{"formula": "reaction Ru(dmbd)(CO)3* + O* → Ru(dmbd)(CO)2* + CO2* on Ru(0001)", "case": "dmbd: 2,3-dimethylbutadiene", "xc": "harmonic transition-state theory on rev-vdW-DF2", "remark": "this method missed its lab check on barriers; a ligand is bound by another atom than usual; only an estimate, as no saddle converged", "log10 of the forward rate constant in s⁻¹ (200 °C, per site at unit coverages)": -6.0, "log10 of the forward rate constant in s⁻¹ (300 °C, per site at unit coverages)": -2.5, "log10 of the forward rate constant in s⁻¹ (400 °C, per site at unit coverages)": -0.1}
{"formula": "the reaction CH3CH(CH2)NC* + O* → CH3C(CH2)NC* + OH* on Ni(111)", "xc": "harmonic transition-state theory on RPBE//rev-vdW-DF2", "log10 of the forward rate constant in s⁻¹ (200 °C, per site at unit coverages)": 3.7, "log10 of the forward rate constant in s⁻¹ (300 °C, per site at unit coverages)": 5.3, "log10 of the forward rate constant in s⁻¹ (400 °C, per site at unit coverages)": 6.4, "log10 of the backward rate constant in s⁻¹ (300 °C, per site at unit coverages)": 6.7}
{"formula": "step in which adsorbed MoF6 and adsorbed SiCl3 react to give adsorbed MoF5 and adsorbed SiCl3F on Si-terminated tetragonal MoSi2(112)", "xc": "harmonic transition-state theory on rev-vdW-DF2", "remark": "this method missed its lab check on barriers; the path may rise further; only an estimate, as no saddle converged; further bonds break past the saddle", "log10 of the forward rate constant in s⁻¹ (200 °C, per site at unit coverages)": 5.3, "log10 of the forward rate constant in s⁻¹ (300 °C, per site at unit coverages)": 6.3, "log10 of the forward rate constant in s⁻¹ (400 °C, per site at unit coverages)": 7.0, "log10 of the backward rate constant in s⁻¹ (300 °C, per site at unit coverages)": 7.3}
{"formula": "the reaction MoO2Br2* + AlH3* → AlH3Br* + MoO2Br* on Mo(110)", "xc": "harmonic transition-state theory on RPBE//rev-vdW-DF2", "remark": "the path may rise further; only an estimate, as no saddle converged", "log10 of the forward rate constant in s⁻¹ (200 °C, per site at unit coverages)": 3.2, "log10 of the forward rate constant in s⁻¹ (300 °C, per site at unit coverages)": 4.7, "log10 of the forward rate constant in s⁻¹ (400 °C, per site at unit coverages)": 5.8}
{"formula": "the reaction CH3CH2C(O)CHCHCHCH* + O* → CH3CHC(O)CHCHCHCH* + OH* on Rh(111)", "xc": "harmonic transition-state theory on optB88-vdW//rev-vdW-DF2", "remark": "the same calculation in rev-vdW-DF2 missed its lab check on barriers; the barrier may be too low, as DFT didn't follow the whole path", "log10 of the forward rate constant in s⁻¹ (200 °C, per site at unit coverages)": 4.5, "log10 of the forward rate constant in s⁻¹ (300 °C, per site at unit coverages)": 5.9, "log10 of the forward rate constant in s⁻¹ (400 °C, per site at unit coverages)": 6.9, "log10 of the backward rate constant in s⁻¹ (300 °C, per site at unit coverages)": 4.9}
{"formula": "surface reaction Si3H8_ads + I_ads → SiH3SiH2SiH2_ads + HI_ads on Si-terminated TaSi2(10-12)", "xc": "harmonic transition-state theory on r2SCAN+rVV10//rev-vdW-DF2", "remark": "the same calculation in rev-vdW-DF2 missed its lab check on barriers; the surface itself rearranges; only an estimate, as no saddle converged", "log10 of the forward rate constant in s⁻¹ (200 °C, per site at unit coverages)": 3.0, "log10 of the forward rate constant in s⁻¹ (300 °C, per site at unit coverages)": 4.6, "log10 of the forward rate constant in s⁻¹ (400 °C, per site at unit coverages)": 5.7}
{"formula": "the reaction cyclo[CHCHCHCHCHCHCHCH]* → CHCHCHCHCHCHCHCH* on Cu(111)", "xc": "harmonic transition-state theory on RPBE//rev-vdW-DF2", "remark": "only an estimate, as no saddle converged; the reactant is unbound in this method, so this means little", "log10 of the forward rate constant in s⁻¹ (200 °C)": -8.1, "log10 of the forward rate constant in s⁻¹ (300 °C)": -4.4, "log10 of the forward rate constant in s⁻¹ (400 °C)": -1.7}
{"formula": "surface decomposition of AlH2I* to AlHI* + H* on the Al termination of Al3Ta(110)", "xc": "harmonic transition-state theory on RPBE//rev-vdW-DF2", "log10 of the forward rate constant in s⁻¹ (200 °C)": 6.5, "log10 of the forward rate constant in s⁻¹ (300 °C)": 7.8, "log10 of the forward rate constant in s⁻¹ (400 °C)": 8.8, "log10 of the reaction probability per collision from the gas (300 °C)": 0.0}
{"formula": "dissociation of adsorbed CH2CH into adsorbed C2H2 and H on W(110)", "xc": "harmonic transition-state theory on rev-vdW-DF2", "remark": "this method missed its lab check on barriers", "log10 of the forward rate constant in s⁻¹ (200 °C)": 12.1, "log10 of the forward rate constant in s⁻¹ (300 °C)": 12.2, "log10 of the forward rate constant in s⁻¹ (400 °C)": 12.3, "log10 of the backward rate constant in s⁻¹ (300 °C, per site at unit coverages)": 0.3}
{"formula": "step c-[CH2CH2CHCHCH](ad) → CpH(ad) + H(ad) on the (211) facet of Ir", "xc": "harmonic transition-state theory on optB88-vdW//rev-vdW-DF2", "remark": "the same calculation in rev-vdW-DF2 missed its lab check on barriers", "log10 of the forward rate constant in s⁻¹ (200 °C)": 10.8, "log10 of the forward rate constant in s⁻¹ (300 °C)": 11.0, "log10 of the forward rate constant in s⁻¹ (400 °C)": 11.2, "log10 of the backward rate constant in s⁻¹ (300 °C, per site at unit coverages)": 4.5}
{"formula": "the reaction Mo(NH)Cl* → Mo(NH)* + Cl* on Mo/N-terminated β-Mo2N(001)", "xc": "harmonic transition-state theory on r2SCAN+rVV10//rev-vdW-DF2", "remark": "the same calculation in rev-vdW-DF2 missed its lab check on barriers", "log10 of the forward rate constant in s⁻¹ (200 °C)": 2.5, "log10 of the forward rate constant in s⁻¹ (300 °C)": 4.2, "log10 of the forward rate constant in s⁻¹ (400 °C)": 5.4}
{"formula": "the reaction CH3O* → HCHO* + H* on Al/Co-terminated CoAl(110)", "xc": "harmonic transition-state theory on rev-vdW-DF2", "remark": "this method missed its lab check on barriers", "log10 of the forward rate constant in s⁻¹ (200 °C)": 5.8, "log10 of the forward rate constant in s⁻¹ (300 °C)": 7.0, "log10 of the forward rate constant in s⁻¹ (400 °C)": 7.9, "log10 of the backward rate constant in s⁻¹ (300 °C, per site at unit coverages)": 4.4}
{"formula": "*Ti(NH3)F2 → *Ti(NH2)F2 + *H on the N/Ti-terminated TiN(100) facet", "xc": "harmonic transition-state theory on RPBE//rev-vdW-DF2", "remark": "the barrier may be too low, as DFT didn't follow the whole path", "log10 of the forward rate constant in s⁻¹ (200 °C)": 6.2, "log10 of the forward rate constant in s⁻¹ (300 °C)": 7.3, "log10 of the forward rate constant in s⁻¹ (400 °C)": 8.0, "log10 of the backward rate constant in s⁻¹ (300 °C, per site at unit coverages)": 7.3}
{"formula": "reaction Ti(CH3)2Cp2* → Ti(CH3)2(Cp)* + (Cp)* on Al-terminated Al3Ti(110)", "xc": "harmonic transition-state theory on rev-vdW-DF2", "remark": "this method missed its lab check on barriers; it probably has a faster way to split; only an estimate, as no saddle converged", "log10 of the forward rate constant in s⁻¹ (200 °C)": -4.9, "log10 of the forward rate constant in s⁻¹ (300 °C)": -1.5, "log10 of the forward rate constant in s⁻¹ (400 °C)": 0.9, "log10 of the backward rate constant in s⁻¹ (300 °C, per site at unit coverages)": -6.0, "log10 of the reaction probability per collision from the gas (300 °C)": -13.6}
{"formula": "CH3N(ads) → CH2N(ads) + H(ads) on ε-TaN(10-11) (N termination)", "xc": "harmonic transition-state theory on RPBE//rev-vdW-DF2", "log10 of the forward rate constant in s⁻¹ (200 °C)": 4.3, "log10 of the forward rate constant in s⁻¹ (300 °C)": 5.7, "log10 of the forward rate constant in s⁻¹ (400 °C)": 6.8, "log10 of the backward rate constant in s⁻¹ (300 °C, per site at unit coverages)": 4.5}
{"formula": "the reaction Pt(CH3C(O)CHC(CH2)O)* → Pt* + CH3C(O)CHC(CH2)O* on Pt(111)", "xc": "harmonic transition-state theory on r2SCAN+rVV10//rev-vdW-DF2", "remark": "the same calculation in rev-vdW-DF2 missed its lab check on barriers", "log10 of the forward rate constant in s⁻¹ (200 °C)": 3.2, "log10 of the forward rate constant in s⁻¹ (300 °C)": 5.0, "log10 of the forward rate constant in s⁻¹ (400 °C)": 6.3, "log10 of the backward rate constant in s⁻¹ (300 °C, per site at unit coverages)": 8.3}
{"formula": "HCHO* dissociation into HCO* and H* on the Si-terminated C49-TiSi2(021) surface (a < c < b)", "xc": "harmonic transition-state theory on rev-vdW-DF2", "remark": "this method missed its lab check on barriers; the surface itself rearranges", "log10 of the forward rate constant in s⁻¹ (200 °C)": 3.2, "log10 of the forward rate constant in s⁻¹ (300 °C)": 5.0, "log10 of the forward rate constant in s⁻¹ (400 °C)": 6.2}
{"formula": "SiHOC(CH3)(CHC(CH3)(O))(ads) → acac(ads) + SiH(ads) on NiSi(111) (Ni/Si-terminated)", "case": "acac: acetylacetonate", "xc": "harmonic transition-state theory on optB88-vdW//rev-vdW-DF2", "remark": "the same calculation in rev-vdW-DF2 missed its lab check on barriers", "log10 of the forward rate constant in s⁻¹ (200 °C)": 6.4, "log10 of the forward rate constant in s⁻¹ (300 °C)": 7.5, "log10 of the forward rate constant in s⁻¹ (400 °C)": 8.3, "log10 of the backward rate constant in s⁻¹ (300 °C, per site at unit coverages)": 3.0}
{"formula": "CH* → C* + H* on Co/Si-terminated CoSi2(110)", "xc": "harmonic transition-state theory on r2SCAN+rVV10//rev-vdW-DF2", "remark": "the same calculation in rev-vdW-DF2 missed its lab check on barriers", "log10 of the forward rate constant in s⁻¹ (200 °C)": -5.4, "log10 of the forward rate constant in s⁻¹ (300 °C)": -2.1, "log10 of the forward rate constant in s⁻¹ (400 °C)": 0.2, "log10 of the backward rate constant in s⁻¹ (300 °C, per site at unit coverages)": 4.6}
{"formula": "H2O_ad + O_ad → 2 OH_ad on the mixed Al–Ir termination of IrAl(110)", "xc": "harmonic transition-state theory on RPBE//rev-vdW-DF2", "log10 of the forward rate constant in s⁻¹ (200 °C, per site at unit coverages)": 7.8, "log10 of the forward rate constant in s⁻¹ (300 °C, per site at unit coverages)": 8.5, "log10 of the forward rate constant in s⁻¹ (400 °C, per site at unit coverages)": 8.9, "log10 of the backward rate constant in s⁻¹ (300 °C, per site at unit coverages)": 9.1}
{"formula": "reaction ScCp2* → Sc(cyclo[CCHCHCHCH])(Cp)* + H* on Al/Sc-terminated Al3Sc(111)", "xc": "harmonic transition-state theory on r2SCAN+rVV10//rev-vdW-DF2", "remark": "the same calculation in rev-vdW-DF2 missed its lab check on barriers", "log10 of the forward rate constant in s⁻¹ (200 °C)": 5.9, "log10 of the forward rate constant in s⁻¹ (300 °C)": 7.2, "log10 of the forward rate constant in s⁻¹ (400 °C)": 8.0, "log10 of the backward rate constant in s⁻¹ (300 °C, per site at unit coverages)": 1.8}
{"formula": "AlH(CH3)2* fragmentation step giving AlH(CH3)* + CH3* on a NiAl(110) slab with an Al/Ni mixed termination", "xc": "harmonic transition-state theory on rev-vdW-DF2", "remark": "this method missed its lab check on barriers", "log10 of the forward rate constant in s⁻¹ (200 °C)": 8.0, "log10 of the forward rate constant in s⁻¹ (300 °C)": 8.7, "log10 of the forward rate constant in s⁻¹ (400 °C)": 9.2, "log10 of the backward rate constant in s⁻¹ (300 °C, per site at unit coverages)": 11.6, "log10 of the reaction probability per collision from the gas (300 °C)": 0.0}
{"formula": "dissociation of adsorbed CH3N into adsorbed CH2N and H on Co(0001)", "xc": "harmonic transition-state theory on optB88-vdW//rev-vdW-DF2", "remark": "the same calculation in rev-vdW-DF2 missed its lab check on barriers", "log10 of the forward rate constant in s⁻¹ (200 °C)": 5.4, "log10 of the forward rate constant in s⁻¹ (300 °C)": 6.6, "log10 of the forward rate constant in s⁻¹ (400 °C)": 7.5, "log10 of the backward rate constant in s⁻¹ (300 °C, per site at unit coverages)": 7.3}
{"formula": "the reaction SiClCH3* → CH3* + SiCl* on Si-terminated NbSi2(10-12)", "xc": "harmonic transition-state theory on rev-vdW-DF2", "remark": "this method missed its lab check on barriers; the surface itself rearranges", "log10 of the forward rate constant in s⁻¹ (200 °C)": 3.5, "log10 of the forward rate constant in s⁻¹ (300 °C)": 5.0, "log10 of the forward rate constant in s⁻¹ (400 °C)": 6.1, "log10 of the backward rate constant in s⁻¹ (300 °C, per site at unit coverages)": 0.7}